| Crystal | Case | Functional | Remark | Result |
|---|---|---|---|---|
| a free-standing (110) film of 16 cation layers cut from rock salt (Fm-3m) MgO | bare | LDA on r²SCAN+rVV10 geometries | not checked against measurements | surface energy (mean of both faces) 2.55 J/m²; energy relative to the bulk rock salt (Fm-3m) phase 246.5 meV per cation; magnitude of the difference between its faces' vacuum levels 0.00 eV |
| aqueous oxidation of the Si-C bond of Si(OH)3-CH3 (a cluster model of a low-k organosilicate) by H2O2 with F⁻ | +3 explicit H2O, [preassociated etchant] = 1 M, stepwise oxidation | LC-ωPBE-D3(BJ)/SMD//B3LYP-D4 | this method missed its lab check | Gibbs energy of the reactant complex relative to the separated reactants (25 °C) 9.6 kJ/mol; Gibbs energy of the first transition state relative to the separated reactants (Si-O forms and H transfer, 25 °C) 76.7 kJ/mol; Gibbs energy of the intermediate relative to the separated reactants (adduct, 25 °C) 66.1 kJ/mol; Gibbs energy of the second transition state relative to the separated reactants (C-O forms, Si-C breaks, O-O breaks and H transfer, 25 °C) 192.0 kJ/mol; Gibbs energy of the product complex relative to the separated reactants (25 °C) -321.7 kJ/mol |
| Si(100)(2×1)-H, one H atop each dimer atom | etch step H(g) → H (on its neighbour Ge), with the surface's Si-Ge parted (the first reaction of H• near the Si-Ge back bond of (*Ge)2(*GeH)SiH; Ge in place of three of the site's Si neighbours), 1.18 nm² surface cell | r²SCAN+rVV10 | - | length of the new Ge-H bond in the product 1.56 Å |
| reaction Ni(EtCp)2* → Ni(cyclo[C(CHCH3)CHCHCHCH])(EtCp)* + H* on Ni-terminated δ-Ni2Si(100) (axes b < a < c) precovered with 22.9 Ni per nm² | surface cell area 1.57 nm² | r²SCAN+rVV10//rev-vdW-DF2 | the same calculation in rev-vdW-DF2 missed its lab check on clean surfaces' barriers; may include the slab's own magnetism | activation barrier from the adsorbed reactant 0.35 eV; energy of the transition state relative to the gas-phase reactant -1.93 eV; energy of the transition state less that on the clean surface, both relative to the gas -0.54 eV |
| decomposition of adsorbed Al(CH$_{3}$)$_{3}$Cl to adsorbed Al(CH$_{3}$)$_{2}$Cl and adsorbed CH$_{3}$ on the Rh(111) surface | - | harmonic transition-state theory on RPBE//rev-vdW-DF2 | a pose with a barely broken bond is lower; an earlier saddle may be higher | log10 of the forward rate constant in s⁻¹ (200 °C) 12.0; log10 of the forward rate constant in s⁻¹ (300 °C) 12.2; log10 of the forward rate constant in s⁻¹ (400 °C) 12.3 |
| P21/c phase of ZrO$_{2}$ | coherent with the (101) plane of the polar phase at -2% biaxial strain, in its own most stable orientation | DFT (r2SCAN) | not checked against measurements; the monoclinic phase is strongly distorted | shortest edge of the pseudocubic cell 4.970 Å; middle edge of the pseudocubic cell 5.222 Å; longest edge of the pseudocubic cell 5.504 Å |
| HfF4(100) | reaction Hf(CF3COO)2* + 2 F* → Hf vacancy + HfF2(CF3COO)2(g) at a top Hf atom (originally bonded to 6 F), 1.52 nm² cell | ωB97M-V//r²SCAN+rVV10 | not checked against measurements | desorption energy of the etch product 4.77 eV |
| gaseous IrO2I2 | name: diiododioxoiridium | ωB97M-V//ωB97X-D3(BJ) | not checked against measurements; probably a little low, as the bonds to iodine come out too short | vertical electron affinity 3.10 eV; anion vertical detachment energy 4.84 eV |